## LiNbO3-type MgTiO3, Mg-site Ag, substituted fraction x = 1/8
LDA+U results
net spin moment of the cell: 1 μB
largest spin moment on one atom: 0.396 μB

## intermetallic MgTiCu4 (space group P4/mmm), neutral vacant Cu site (14-fold site), periodic cell with 24 atoms
LAK results
remark: doubtful
net spin moment of the cell: 3.406 μB